Simulation summary

- TaMnIrAl (F$\bar{4}$3m), uniaxial strain ∥ [111]: +1.5%: r²SCAN50 average volume per atom 14 Å³/atom
- SrIr$_{3}$B$_{2}$ (P6/mmm): r²SCAN lattice parameter a 5.687 Å, length of lattice vector c 2.933 Å, crystallographic density D$_{x}$ 13.86 g cm⁻³, average nearest-neighbor distance 2.324 Å